{"formula": "rubidium niobium oxide RbNb2O5", "sg": "Cmmm, #65", "xc": "r²SCAN", "volumetric mass density [g/cm3]": 5.716, "mean NN distance [Å]": 2.108, "cell parameter a [Å]": 4.143, "lattice constant b [Å]": 12.53, "c-axis length [Å]": 3.932, "average distance from the Nb site to its 5 nearest neighbors [Å]": 2.016}
{"formula": "Co2PdPtNi2 intermetallic", "sg": "P3m1, #156", "case": "under uniaxial strain of -0.8% in the [0001] direction", "xc": "GGA-PBEsol", "V/N [A^3/atom]": 12.1}